Computed values

| crystal | space group | system | method | remark | result |
|---|---|---|---|---|---|
| TiAl3 | I4/mmm | Ni on Ti's site | optB86b-vdW on r2SCAN geometries | not checked against measurements | solution energy of Ni relative to bulk Ni and bulk Ti 1.22 eV |
| Ti(N(CH3)2)3Cp adsorbed on Si-terminated TiSi(210) (axes b < c < a) | - | - | detailed balance with unit sticking on rev-vdW-DF2 | this method missed its lab check on binding energies | base-10 logarithm of the desorption rate constant in s⁻¹ at 200 °C 7.4; base-10 logarithm of the desorption rate constant in s⁻¹ at 300 °C 9.5; base-10 logarithm of the desorption rate constant in s⁻¹ at 400 °C 10.9 |
| reaction HF + Si(OH)(NH2)2(NHSiH3) → SiH3(NH2) + SiF(OH)(NH2)2 in aqueous solution | - | 1 mol dm⁻³ in pure water, undissociated forms, no explicit solvent | PBE0-D3(BJ)/SMD//B3LYP-D4 | checked against only a few measurements; the continuum hydrates HF too weakly | change in Gibbs energy on reaction at 25 °C -78.6 kJ/mol |
| InGaZnO4 quenched into the amorphous state at 3 K ps⁻¹ | - | In atom (bonded to 5 O; to 6 O without the defect; 2.51 Å from the defect) at interstitial H (charge -1; as a hydroxyl; nearest metals Ga at 2.2 Å, In at 2.5 Å, Zn at 2.6 Å, Ga at 2.7 Å and Ga at 2.8 Å) | r²SCAN | such values missed their lab check, which had only other elements; a learned potential made the glass; it may ionize in a larger cell; metals trap two of the electrons, and in HSE06 such forms are almost never as stable as charge +1; includes a lasting rearrangement of the glass | C_Q(¹¹⁵In) 246 MHz; asymmetry η_Q of the quadrupole coupling tensor 0.67 |
| gas-phase reaction W(O)HBr3 → WOBr2 + HBr | - | - | r2SCAN-D4//PBE0-D3(BJ) | not checked against measurements; a ground state's spin is unsure | reaction enthalpy at 298 K 181.4 kJ/mol |
| Cu | Fm-3m | free-standing 0.25 nm thick (110) film, 2 atomic layers | r²SCAN | - | DOS at E_F 0.375 states/(eV atom) |
| wurtzite gallium mononitride | - | P_{Ga}, charge +2, atom: Ga with 4 N at 1.92 to 2.07 Å, 3.2 Å from the defect | PBEsol ΔSCF on r2SCAN geometries | such values missed their lab check, which had only other elements | change in gallium 2p binding energy from its perfect-crystal value 0.98 eV |
| Si–N bond-breaking reaction between HF and Si(NHSiH3)2(NH2)-NHSiH3 (silicon nitride in the cluster approximation) under aqueous conditions | - | microsolvated by 3 extra waters, 1 mol/L etchant, associative route | LC-ωPBE-D3(BJ)/SMD//B3LYP-D4 | this method missed its lab check | G_rel of the product complex (25 °C, reference: infinitely separated reactants) -66.6 kJ/mol |
| ZnTe (zinc telluride) | No. 216 | Sb_{Zn} | DD-RSH-CAM | - | minimum Sb–Zn interatomic distance in charge state -1 2.64 Å; Sb off-site displacement, q = -1 1.06 Å; minimum Sb–Zn interatomic distance in charge state -2 2.63 Å; Sb off-site displacement, q = -2 1.52 Å; minimum Sb–Zn interatomic distance in charge state -3 2.59 Å; Sb off-site displacement, q = -3 1.73 Å |
| missing oxygen atom in amorphous In-Ga oxide with an In-to-Ga atomic ratio of 1:1 | - | structure 5, 180 atoms per cell | HSE06 | a learned potential made the glass; not checked against measurements | migration energy for long-range transport measured from the global-minimum site, charge state +2 0.91 eV |
| Si(100)-(2×1) surface made up of H–Si–Si–NH2 dimers with all NH2 groups on one side of the row | - | band of the umbrella of CH3 bonded to Si (3 modes per cell) at the reacting site after the step N-H* + SiMe3(NMe2) → N-SiMe3* + HNMe2, 1.2 nm² per periodic cell | PBEsol | not checked against measurements; the product may have lower forms; rough, from few k-points | in-plane infrared intensity I_x + I_y per cell 220 km/mol |
| 4H-SiC | P63mc | In on C's site, 4H polytype, hexagonal (h) C site, charge -1, no free-carrier scattering, 1e20 defects/cm³, averaged over directions | PBEsol (partly with r2SCAN force constants) + T-matrix and Boltzmann transport | the same calculation in r2SCAN missed its lab check on dopants that give free carriers; the defect's scattering is probably a little low; from a small supercell, whose images affect the defect strongly | lattice thermal conductivity κ_L at 200 K 187 W/m·K; lattice thermal conductivity κ_L at 400 K 104 W/m·K; lattice thermal conductivity κ_L at 600 K 76.7 W/m·K |
| pristine TiN(100) | - | ordered monolayer of the phosphonic acid C12H27O3P (R-PO(OH)2 → RPO3H* + ½ H2, R = dodecyl), 1-molecule cell, 3.74 molecules/nm² | r2SCAN+rVV10 on rev-vdW-DF2 geometries | this kind of calculation missed its lab check; such changes were mostly too negative | work function shift ΔΦ on coating 0.60 eV |
| anatase (titanium(IV) oxide) | - | F_{O}–Mg_{Ti}, charge -1, atom: Mg with 5 O at 1.99 to 2.10 Å and 1 F at 2.09 Å, part of the defect | PBEsol ΔSCF on r2SCAN geometries | such values missed their lab check, which had only other elements; the frozen core may make Mg's shifts 10 to 20% too large | Mg 2p core-level binding energy shift relative to substitutional Mg on the Ti site in charge state -2 0.35 eV |
| Bi substituting for Al at the Σ5 (210)[001] symmetric tilt grain boundary in fcc Al | - | one Bi atom per 0.18 nm² of boundary, pulled along its normal at 0 K with the lateral lattice held, 32-site bicrystal 4.0 Å across at its narrowest with boundaries 15 Å apart, strain counted from the clean bicrystal's length, tension positive | PBEsol | - | axial stress at an applied strain of 0% -5.7 GPa; axial stress at an applied strain of 3% -1.9 GPa; axial stress at an applied strain of 6% 1.4 GPa; axial stress at an applied strain of 9% 3.6 GPa; axial stress at an applied strain of 12% 5.1 GPa; axial stress at an applied strain of 15% 6.3 GPa |
| CoCp(CO)2 adsorbed on bare Rh(111) | - | undissociated, 1.01 molecules/nm² | rev-vdW-DF2 | the same calculation in r2SCAN+rVV10 missed its lab check; at best metastable, as a reacted form is lower in r2SCAN+rVV10 | adsorption energy E_ads (negative = exothermic) -2.88 eV |
| amorphous SiO2 with a surface concentration of 1.4 free –OH sites/nm² | - | etch step (*O)3SiF + HF(g) → (*O)2SiF2 + *OH (HF breaking the Si-O back bond, with a neighbouring group of the surface as the proton's relay), site: Si, initial bonds: F 1.58 Å, O 1.63 Å, O 1.63 Å, O 1.65 Å, bond broken: 1.63 Å, cell area: 1.45 nm² | transition-state theory on HSE06-D3(BJ)//r2SCAN+rVV10 | r2SCAN+rVV10 missed its lab check on barriers; one patch of a glass that a learned potential made; one site of one small amorphous model; other bonds change too; the surface is metastable, as it has a lower form | log10 reaction rate (s⁻¹ per free site, from gas, 1 Torr, 25 °C) -17.0; log10 reaction rate (s⁻¹ per free site, from gas, 1 Torr, 250 °C) -8.3; log10 reaction rate (s⁻¹ per free site, from gas, 1 Torr, 600 °C) -3.7; log10 k (k in s⁻¹, reaction from the adsorbed state, 25 °C) -13.9; log10 k (k in s⁻¹, reaction from the adsorbed state, 250 °C) -2.6; log10 k (k in s⁻¹, reaction from the adsorbed state, 600 °C) 3.4 |
| cyclo-CH2CH2CH2CH2CH_ads at the Ni/Si-terminated NiSi(111) surface | - | - | optB88-vdW//rev-vdW-DF2 | the same calculation in rev-vdW-DF2 missed its lab check | formation energy w.r.t. CH4(g) + H2(g) 2.67 eV |
| InN (indium mononitride) | No. 186 | Ca_In at the (10-10) IDB* inversion domain boundary, charge state -1 | HSE06 on r2SCAN geometries | not checked against measurements | segregation energy at the site closest to the fault plane (negative = bound) -0.086 eV |
| B2 AgMg | - | - | r2SCAN + Boltzmann transport with electron-phonon scattering | this method missed its lab check on Hall coefficients for a constant mean free path | ordinary Hall coefficient R_0 in the weak-field limit at 295 K (negative for electron-like carriers) 0.383 ×10⁻¹⁰ m³/C; phonon-limited Hall mobility μ_H at 295 K 10 cm2/V·s |
| bare Cu(111) vs. a-HfO2 (6.7 OH/nm²) | - | initial uptake of HfCl4 after the inhibitor butylphosphonic acid (100 Pa; a layer with a one-molecule gap in each cell wherever it stays), precursor pressure at the surface 10 Pa | transition-state theory on r2SCAN+rVV10 (no better than guessing on published processes) | this method missed its lab check on sticking probabilities; first steps on ideal surfaces, not a film's selectivity; one patch of a glass that a learned potential made; this approach missed its lab check on selectivity; uptake on Cu(111) is rough; uptake on HfO2 may be too high | decadic logarithm of the uptake rate ratio r(Cu(111))/r(HfO2) at 150 °C -9.8; decadic logarithm of the uptake rate ratio r(Cu(111))/r(HfO2) at 250 °C -8.8; decadic logarithm of the uptake rate ratio r(Cu(111))/r(HfO2) at 350 °C -8.1 |
| a-GaZnO (Ga:Zn = 1:1) | - | O atom (of those within 4 Å) whose 1s level changes most at an O vacancy holding one H (charge +1) | LAK on r2SCAN geometries | such values missed their lab check; a learned potential made the glass; some sites include a lasting rearrangement of the glass | mean absolute nuclear quadrupole coupling constant C_Q of oxygen-17 across 6 sites 4.00 MHz; smallest absolute ¹⁷O quadrupole coupling constant C_Q among 6 sites 2.55 MHz; upper end of the range of ¹⁷O C_Q magnitudes across 6 sites 5.50 MHz; 1σ dispersion in the magnitude of C_Q (e²qQ/h) for ¹⁷O over 6 sites 1.19 MHz |
| gaseous MgClI⁺ | - | doublet, cation of: chloroiodomagnesium | ωB97X-D3(BJ) | - | distance between Mg and Cl 2.121 Å; distance between Mg and I 2.729 Å; Cl–Mg–I valence angle 179 deg |
| the gas-phase dissociative ionization e⁻ + TiCl2(NEtMe) → TiCl(NEtMe) + Cl⁺ + 2 e⁻ | - | - | B2GP-PLYP-D3(BJ)//ωB97X-D3(BJ) | not checked against measurements | reaction threshold energy from thermochemistry at 0 K 17.82 eV |